[PBE+D3(BJ)] CdCl2 (space group R-3m), neutral cadmium vacancy, 48-atom cell: total spin moment per cell = 2 μ_B, maximum site-projected spin moment = 0.172 μ_B
[GGA-PBEsol] gamma AlTi, aluminum-site indium, 1 in 16: average DOS within approximately ±0.4 eV of the Fermi level = 0.861 states/eV per atom